DFT results

Q: What does r2SCAN meta-GGA give for the (110) surface plane of MgSc$_{2}$Ir (Fm$\bar{3}$m) (thickness t = 11.7 Å)?
A: The near-Fermi-level density of states (DOS, window half-width ≈ 0.2 eV) is 0.916 states/eV per atom.

Q: What does r²SCAN+rVV10 give for the (100) surface plane of Ti$_{2}$CuH$_{2}$ (I4/mmm) (thickness t = 7.8 Å)?
A: The near-Fermi-level density of states (DOS, window half-width ≈ 0.2 eV) is 0.610 states/eV per atom.

Task: estimate the HSE06 hybrid DFT result for the (11$\bar{2}$0) surface plane of BaYZn$_{2}$Ge$_{2}$ (P$\bar{3}$m1) (thickness t = 8.5 Å).
Answer: near-Fermi-level density of states (DOS, window half-width ≈ 0.2 eV) 0.595 states/eV per atom

Task: estimate the r2SCAN meta-GGA result for the (101) surface plane of Zr$_{3}$NbPd$_{2}$ (P4/mmm) (thickness t = 12.7 Å).
Answer: near-Fermi-level density of states (DOS, window half-width ≈ 0.2 eV) 1.069 states/eV per atom

Task: estimate the BEEF-vdW result for the (10$\bar{1}$0) surface plane of Ti$_{3}$Ir$_{2}$In$_{3}$ (P$\bar{6}$2m) (thickness t = 19.0 Å).
Answer: near-Fermi-level density of states (DOS, window half-width ≈ 0.2 eV) 0.584 states/eV per atom

Q: What does HSE12s+SOC give for a (110)-oriented slab of La$_{3}$AuZn$_{2}$ (around 8 angstroms thick, outermost gold swapped out for mercury)?
A: The near-Fermi-level density of states (DOS, window half-width ≈ 0.2 eV) is 0.878 states/eV per atom.

Task: estimate the HSE06 hybrid DFT result for a (100)-oriented slab of TiPt$_{8}$ (around 8 angstroms thick, outermost platinum swapped out for nickel).
Answer: near-Fermi-level density of states (DOS, window half-width ≈ 0.2 eV) 0.418 states/eV per atom, electron spin polarization in an energy window around E$_{F}$ -9.13 % and largest on-site spin moment 1.293 μ_B

Q: What does MS-PBEl give for an atomically thin sheet of InSb$_{2}$Te$_{4}$ (R$\bar{3}$m) (2-layer)?
A: The near-Fermi-level density of states (DOS, window half-width ≈ 0.2 eV) is 0.441 states/eV per atom.

Task: estimate the r2SCAN meta-GGA result for a (010) film of RuPdO4 (about 10 Å thick ({110} on the underlying tetragonal axes)).
Answer: near-Fermi-level density of states (DOS, window half-width ≈ 0.2 eV) 0.941 states/eV per atom

Q: What does PBEsol+SOC give for TaV$_{2}$N (C2/m)?
A: The near-Fermi-level density of states (DOS, window half-width ≈ 0.2 eV) is 0.591 states/eV per atom.

Q: What does GGA-PBEsol give for Ta$_{2}$W$_{5}$ (R$\bar{3}$m)?
A: The near-Fermi-level density of states (DOS, window half-width ≈ 0.2 eV) is 0.372 states/eV per atom, the isotropic shear modulus μ (Hill approximation) is 128.7 GPa, the Hill-averaged Young's modulus is 336.2 GPa, the C11 is 459.2 GPa, the C12 is 201.8 GPa and the C13 is 210.7 GPa.

Q: What does GGA-PBEsol give for the (100) surface plane of Ti$_{4}$MoC$_{4}$ (I4/m) (thickness t = 13.5 Å)?
A: The near-Fermi-level density of states (DOS, window half-width ≈ 0.2 eV) is 0.509 states/eV per atom.